Computed values

## Zn10S6TeSe3 (P1, no. 1)
DFT (PBE) results
remark: doubtful: it includes the strain energy of another functional's geometry
ΔE_mix vs. C2 Zn5S3Se2 and C2 Zn5S3Te2: 3.051 meV/atom